DFT results

crystal & space group & case & method & remark & result & measured \\
\hline
Pt$_{2}$ZnCoO$_{4}$ & P2/m & P-for-O substitution (next to 1 Co, 1 Pt and 2 Zn), site fraction 1/16 & PBEsol & - & substitution energy 3.38 eV & - \\
GeSn$_{4}$SiN$_{8}$ & Pm & - & r2SCAN & - & calculated band gap 1.26 eV & - \\
FeCoNi(11-20) & P3m1 & 6.3 Å slab & PBE & - & net magnetic moment 1.74 μB per atom & - \\
GaAl2PAs2 & P3m1 & neutral As-on-Ga antisite, 24-atom cell, from the pure elements & PBEsol & - & formation energy 1.98 eV & - \\
WTi$_{4}$C$_{5}$ & R-3m & N-for-C substitution (site 3 of 3), doped with 20% nitrogen & r2SCAN & - & density of states within about 0.4 eV of the Fermi level 0.289 states/eV per atom & - \\
Ga$_{5}$P$_{2}$As$_{3}$ & Imm2 & - & PET-OMAD-S+D3(BJ) (machine-learned potential) & - & lowest optical phonon at the zone centre (negative if imaginary) 60.46 cm⁻¹ & - \\
In$_{3}$AlGa$_{2}$N$_{6}$(10-10) & P31m & 10.1 Å slab & PET-OMat-S+D3(BJ) (machine-learned potential) & - & surface energy 1.50 J/m² & - \\
Pd$_{2}$GeSi(010) & Pmc2$_{1}$ & 12.6 Å slab & optB86b-vdW & doubtful & density of states within about 0.2 eV of the Fermi level 0.391 states/eV per atom & - \\
CrVS$_{4}$ & P-6m2 & neutral Cr-on-vanadium antisite defect, periodic cell with 24 atoms & r2SCAN+rVV10 & doubtful & net spin moment of the cell 2.653 μB & - \\
PbCd2SeTe2 & Cm & neutral Te vacancy (site 4 of 4), 36-atom cell & rVV10 & - & calculated widest gap near the Fermi level 0.684 eV; calculated gap between filled and empty levels 0.684 eV & - \\
BiSbSTe$_{2}$ & R3m & 2D form, thickness of 2 layers & PBE+D3(BJ) & doubtful & ionization potential 5.81 eV & - \\
diamond cubic Si & Fd-3m & - & HSE06@PBE & doubtful: the step to a band edge, which was taken from another method's bands, may not hold here & calculated widest gap near the Fermi level 1.174 eV; calculated gap between filled and empty levels 1.174 eV & band gap 1.1 eV (bulk) \\
titanium orthosilicate & P2 & Sb-for-Si substitution (site 2 of 2), site fraction 1/6 & PBE & - & net spin moment of the cell 1 μB; largest spin moment on one atom 0.190 μB & - \\
MgZnV2F10 & C2 & - & r2SCAN & - & mean distance from Mg to its 5 nearest neighbours 1.978 Å; mean distance from Zn to its 5 nearest neighbours 2.005 Å & - \\
NiAgCu$_{2}$ & P2$_{1}$/m & - & PBEsol & - & lowest optical phonon at the zone centre (negative if imaginary) 70.77 cm⁻¹ & - \\
CdSnMoO$_{6}$ & P312 & neutral vacancy on the O sublattice, periodic cell with 27 atoms & PW91 & doubtful: the moment doesn't fit the electron count, so bands are partly filled on this k-mesh & net spin moment of the cell 1.882 μB; largest spin moment on one atom 0.467 μB & - \\